the gas-phase ion-pair formation e⁻ + THF → C4H7O⁺ (SMILES [CH]1CCCO1) + H⁻ + e⁻, parent molecule: tetrahydrofuran by ωB97M-V//ωB97X-D3(BJ) (remark: not checked against measurements) => thermochemical threshold at 0 K 9.28 eV
amorphous HfO$_{2}$ film surface with an areal OH density of 6.7/nm², reaction O-H* + Hf(NEtMe)4 → O-Hf(NEtMe)3* + HNEtMe (Hf(NEtMe)4 = tetrakis(ethylmethylamido)hafnium) at a full inhibitor layer of (dimethylamino)trimethylsilane (bound by SiMe3(NMe2) + H* → SiC3H9* + C2H7N; 2.5 per nm²), less one molecule per cell,, 1.19 nm² surface unit cell, gas-phase pressure of 10 Pa by transition-state theory on HSE06-D3(BJ)//r²SCAN+rVV10 (remark: not checked against measurements; crowded by its periodic images; one patch of a glass that a learned potential made; the top may be a constrained point on the way into the layer; with estimated vibrations) => Arrhenius activation energy at 250 °C, relative to the adsorbed state 0.63 eV, base-10 logarithm of the unimolecular rate constant from the adsorbed state in s⁻¹ at 250 °C 2.0
CH$_{3}$-terminated amorphous SiO$_{2}$ (4.1 Si-CH$_{3}$ nm⁻²), surface Si atom (bonded to 2 O and 2 C; 1.8 Å below the surface's top heavy atom) by HSE06 ΔSCF on r²SCAN+rVV10 geometries (remark: its lab check passed, but had no case like this; one small patch, and a learned potential made the glass) => vacuum-referenced Si 2p3/2 core-level binding energy calibrated against one experimental peak 106.67 eV, Si 2p3/2 chemical shift referenced to the substrate's own Si 2p3/2 line -1.43 eV
second transition state in the aqueous cleavage of the Si-C bond of Si(OSiH3)3-CH3 (a cluster model of a low-k organosilicate) by OH⁻, 3 further explicit waters, etchant at 1 mol/L, associative path; at this point: Si-C breaks and H transfer by B3LYP-D4/C-PCM => Si–C distance to the leaving group 2.581 angstrom, magnitude of the unstable-mode frequency 713 cm-1
am-InGaZnO$_{4}$ with a surface OH concentration of 6.9 per nm², Cl atom (bonded to Ga of the surface) of reacted SiHCl3 (split into Cl2HSi (on O) and Cl (on Ga)), coverage = 0.86/nm2 by PBEsol ΔSCF on r²SCAN+rVV10 geometries (remark: not checked against measurements; one small patch, and a learned potential made the glass; the surface is metastable, as it has a lower form; other products may be lower) => ΔBE(Cl 2p3/2) vs. Cl bonded to Si in SiHCl$_{3}$(g) -3.11 eV
CH overlayer on IrAl(110) with both Al and Ir exposed, in-plane cell area 1.02 nm² by RPBE//rev-vdW-DF2 (remark: not checked against measurements) => average formation energy per adsorbed species at 1.0 per square nanometre, relative to CH$_{4}$ and H$_{2}$ in the gas phase 1.75 eV, average formation energy per adsorbed species at 3.9 per square nanometre, relative to CH$_{4}$ and H$_{2}$ in the gas phase 2.04 eV, average formation energy per adsorbed species at 5.9 per square nanometre, relative to CH$_{4}$ and H$_{2}$ in the gas phase 2.11 eV, average formation energy per adsorbed species at 11.7 per square nanometre, relative to CH$_{4}$ and H$_{2}$ in the gas phase 2.56 eV
reaction Ir(CH2CHCHCH2)(Cp)* + H* → Ir(CH2CHCHCH2)* + CpH* on Ir(211) by harmonic transition-state theory on optB88-vdW//rev-vdW-DF2 (remark: the same calculation in rev-vdW-DF2 missed its lab check on barriers; the barrier may be far too high, as the path may not begin at the reactant's lowest pose; DFT didn't follow the whole path) => 200 °C forward rate constant per site at unit coverages, log10(k/s⁻¹) -11.3, 300 °C forward rate constant per site at unit coverages, log10(k/s⁻¹) -7.0, 400 °C forward rate constant per site at unit coverages, log10(k/s⁻¹) -4.0, log10 k$_{b}$ (s⁻¹ per site, unit coverages) at 300 °C -20.4
La$_{2}$Ir$_{3}$Ge$_{5}$ [Ibam, orthorhombic], r²SCAN geometry, c < a < b setting by PBEsol => average Fermi velocity 3.62 ×10⁵ m/s
the gas-phase dissociation NbF5(C2H4)⁻ → NbF4(C2H4)⁻ + F by ωB97M-V//ωB97X-D3(BJ) (remark: not checked against measurements) => reaction energy for dissociation at 0 K 4.72 eV
MgO [Fm-3m], B on Mg's site next to Na on Mg's site, charge 0, Cs symmetry, local vibrational mode: the 3rd highest of 4, mostly of atoms other than the defect's B and Na by r²SCAN (remark: its lab check passed, but had no case like this) => Δω$_{harm}$ (¹¹B→¹⁰B at defect B) 1.8 cm-1
the gas-phase dissociative electron attachment e⁻ + CF2=CFCH=CH2 → CH2CHCFCF + F⁻, parent molecule: 1,1,2-trifluoro-1,3-butadiene by CCSD(T)//ωB97X-D3(BJ) (remark: not checked against measurements) => thermochemical threshold at 0 K 2.13 eV
electron-induced dipolar dissociation of gaseous GeH$_{2}$(CF$_{3}$) into H⁻ and GeH(CF$_{3}$)⁺ by PBE0-D3(BJ)//ωB97X-D3(BJ) (remark: not checked against measurements) => thermochemical threshold at 0 K 11.02 eV